Simulation summary

Formula & Symmetry & System & expt. & Theory & Remark & Result \\
\hline
ferroelectric NbLiO₃ & - & (112̄0) face, 5.2-Å-thick slab & - & DFT (PBE) & - & surface formation energy 0.7 J m⁻² \\
YSc3AlN5 & Imm2 & - & - & DFT (PBE) & - & mean atomic volume 12 Å3/atom \\
rhombohedral ordered AlP₀.₂As₀.₈ & R3m & (112̄0) face, 4.0-Å-thick slab & - & rev-vdW-DF2 & - & ionisation energy 5.9 eV \\
trigonal ZrTiCrN₃ & P3m1 & - & - & AM05 & - & DOS within ~0.4 eV of E_F 0.414 states/eV per atom; near-E_F spin polarization 5.18 %; maximum local spin moment 2.113 Bohr magnetons \\
orthorhombic NiTa₂Se₅ & - & free-standing 2D crystal, layer count 1 & - & PBE+D3(BJ) & - & energy of cleavage 0.5 J m⁻² \\
rhombohedral ordered Ga₀.₂Al₀.₈P₀.₆As₀.₄ & R3m & (112̄0) face, 3.9-Å-thick slab & - & WC & - & theoretical smallest valence-to-conduction band gap at the same k-point 2.141 eV \\
L12 CuAu₃ & - & - & - & LAK & - & DOS within ~0.4 eV of E_F 0.278 states/eV per atom \\
rhombohedral SnSb₂S₂Te₂ & R3̄m & silver-for-tin substitution (AgSn), 25% Ag doping & - & DFT (PBEsol) & - & DOS within ~0.4 eV of E_F 0.302 states/eV per atom \\
tetragonal ordered Ta₀.₅Nb₀.₅Ru & P4/mmm & zirconium-for-tantalum substitution (ZrTa), 1 out of 8 & - & DFT (PBE) & - & unit-cell parameter a 3.076 Å; c 6.819 Å; average nearest-neighbor distance at the 8-coordinate dopant site 2.741 Å; change in average atomic volume 0.376 % \\
rhombohedral GeBiSbSe₄ & R3m & - & - & DFT (LDA) & - & mean atomic volume 25 Å3/atom \\
tetragonal CuSnO₂ & P4mm & free-standing 2D crystal, 2-layer-thick film & - & PBE+D3(BJ) & - & energy of cleavage 0.4 J m⁻² \\
monoclinic ordered Mg₀.₃₇₅Zn₀.₁₂₅Cd₀.₅S & Pm & - & - & DFT (LDA) & - & mass per unit volume 3.889 g/cm3; mean distance to the closest neighbouring atom 2.411 Å; unit-cell parameter a 6.939 Å; unit-cell edge length b 3.997 Å; c 13.00 Å; cell angle beta (conventional cell) 90.00 degrees \\
orthorhombic InSc₂N₃ & Immm & sulfur-for-nitrogen substitution (SN) (site 1 of 2), 1 out of 15 & - & DFT (PBEsol) & - & theoretical widest gap in the density of states around E_F 1.123 eV; theoretical gap between the highest occupied and lowest unoccupied levels 0.000 eV \\
rock-salt PbSe & Fm-3m & (001) surface, 12.2 Å film & PbSe (Fm-3m): electron affinity = 4.2 eV & RPBE & - & electron affinity χ 3.3 eV \\
orthorhombic Ga₄P₃N & Amm2 & neutral gallium-on-phosphorus antisite defect (GaP) (site 1 of 2), 32-atom simulation cell & - & DFT (LDA) & - & average outward breathing displacement of the defect's nearest neighbours 0.050 Å; largest displacement of a host atom 0.114 Å \\
rhombohedral HfTiCN & R3m & (112̄0) face, 6.3-Å-thick slab & - & DFT (r2SCAN) & doubtful: it includes the strain energy of another functional's geometry & surface formation energy 3.3 J m⁻² \\
In4Se3S & Pmn21 & - & - & PBE+D3(BJ) & - & hole effective mass (harmonic mean over directions) 0.160 m_e \\
monoclinic BaN₂ & C2/c & (010) face, 6.5-Å-thick slab & - & DFT (PBEsol) & - & DOS within ~0.2 eV of E_F 0.528 states/eV per atom \\
skippenite (Bi2Se2Te) & R-3m & - & a = 4.183, c = 29.12 Å (skippenite), density = 7.94 g/cm³ (tetradymite structure, from X-ray cell) & PBE+D3(BJ) & - & unit-cell parameter a 4.229 Å; c 28.84 Å; mass per unit volume 7.847 g/cm3; mean distance to the closest neighbouring atom 2.947 Å; mean interlayer distance 9.612 Å \\
MgO & Fm-3m & (001) surface, 8.4 Å film & MgO (Fm-3m): electron affinity = 1 eV & PW91 & - & electron affinity χ 1.7 eV \\
marcasite-type NaO₂ & - & - & - & DFT (PBEsol) & - & DOS within ~0.2 eV of E_F 1.107 states/eV per atom \\
rhombohedral InB₃P₂Sb₂ & R3m & (112̄0) face, 9.3-Å-thick slab & - & DFT (PBE) & - & theoretical band-gap energy 0.4 eV \\
tetragonal ordered Mg₀.₅Cd₀.₅O & P4/mmm & (110) face, 6.9-Å-thick slab & - & DFT (PBE) & - & mean distance to the closest neighbouring atom 2.187 Å; separation of the film's two opposite outermost atomic planes 4.784 Å; shortest interatomic distance d_min 2.083 Å \\
trigonal ordered Si₀.₅Ge₀.₅ & P3̄m1 & (112̄0) face, 5.9 Å thick hydrogen-passivated film & Si0.5Ge0.5 (alloy, amorphous): optical gap = 1.45 eV (film, hydrogenated a-Si,Ge:H, about 50 at.% Ge, glow discharge, Tauc plot) & HSEsol & - & theoretical band-gap energy 2.6 eV \\